First-principles data

Pb3Si2C3 in Fmm2, no. 42 / HISS / computed electronic band gap: 0.00 eV
BeCdSeTe in Pmm2, +1% biaxial strain in the (100) plane / DFT-HSE06 / computed electronic band gap: 1.67 eV
Pt8NiPd in P4/m, no. 83, +0.8% equibiaxial strain in (001) / DFT-r2SCAN / computed electronic band gap: 0.00 eV
Hg2ZnTe3 in Imm2, no. 44 / B1WC / computed electronic band gap: 0.48 eV
Au5AgZn in P4/mmm, no. 123 / DFT (LDA) / computed electronic band gap: 0.00 eV
Rb2K2SeS in Pmn21, no. 31, -1% equibiaxial strain in (010) / DFT-HSE06 / computed electronic band gap: 3.08 eV
CdHgSe2 in R3m / DFT-HSE06 / computed electronic band gap: 0.52 eV
chalcostibite copper antimony disulfide, P = 6 GPa / DFT-r2SCAN / computed electronic band gap: 0.92 eV; vs measured: CuSbS2 (Pnma) at ambient pressure: band gap = 1.5 eV
ZrSSe in Pnma / DD-RSH-CAM / computed electronic band gap: 1.51 eV; vs measured: ZrSSe (P-3m1): band gap = 1.46 eV (single crystal, n-type, approximate)
MgS2O6 in R3, no. 146 / HSE06+D3(BJ) / computed electronic band gap: 6.92 eV
In4SnS3 in I4/mmm, no. 139, in the unit cell of In4GeS3 / DFT-PBEsol / computed electronic band gap: 0.00 eV
BaMg2Sb2 in P-3m1, no. 164 / LMBJ / computed electronic band gap: 1.30 eV